Calculated properties

1. Ti2TaCo3 (space group P4/mmm): SevenNet-l3i5 (machine-learned potential) lowest zone-center optical phonon frequency (negative if imaginary) -29.16 cm-1
2. rhombohedral Ca1 Ni1 Sr1 Zn1 (space group No. 160): MACE-MPA-0 (machine-learned potential) lowest zone-center optical phonon frequency (negative if imaginary) 85.92 cm-1
3. tetragonal Cu1 Ni8 (space group No. 139): MEAM (force field) lowest zone-center optical phonon frequency (negative if imaginary) 182.7 cm-1
4. tetragonal Co2 Sc3 Zn1 (space group No. 123): PBEsol lowest zone-center optical phonon frequency (negative if imaginary) 92.99 cm-1
5. tetragonal Al1 Sc2 Y1 (space group No. 99): PET-OMat-S (machine-learned potential) lowest zone-center optical phonon frequency (negative if imaginary) 118.1 cm-1
6. hexagonal Al1 Ca1 Cu2 (space group No. 194): PBEsol lowest zone-center optical phonon frequency (negative if imaginary) 56.13 cm-1
7. monoclinic Au9 Mg2 (space group No. 12): EAM (force field) lowest zone-center optical phonon frequency (negative if imaginary) 48.66 cm-1
8. tetragonal Co1 Fe4 Pt3 (space group No. 139): PET-OMat-S (machine-learned potential) lowest zone-center optical phonon frequency (negative if imaginary) 79.26 cm-1
9. tetragonal In1 Mg1 Pt1 (space group No. 107): PBEsol lowest zone-center optical phonon frequency (negative if imaginary) 109.5 cm-1
10. Mg4Pd5Cu (space group P4/mmm): MACE-MPA-0 (machine-learned potential) lowest zone-center optical phonon frequency (negative if imaginary) 56.43 cm-1
11. tetragonal Ag2 Au3 (space group No. 83): PET-OMAD-S (machine-learned potential) lowest zone-center optical phonon frequency (negative if imaginary) 70.17 cm-1
12. monoclinic Mo5 V4 (space group No. 12): MACE-MPA-0 (machine-learned potential) lowest zone-center optical phonon frequency (negative if imaginary) 141.1 cm-1
13. cubic B1 Nb2 Ru6 (space group No. 225): PBEsol lowest zone-center optical phonon frequency (negative if imaginary) 122.5 cm-1
14. AgCuSb (space group I4/mmm): MACE-MPA-0 (machine-learned potential) lowest zone-center optical phonon frequency (negative if imaginary) 54.93 cm-1
15. tetragonal In2 Pd1 (space group No. 140): PBEsol lowest zone-center optical phonon frequency (negative if imaginary) 77.71 cm-1
16. tetragonal Mo2 Ta3 (space group No. 139): PET-MAD-S 1.6 (machine-learned potential) lowest zone-center optical phonon frequency (negative if imaginary) 82.49 cm-1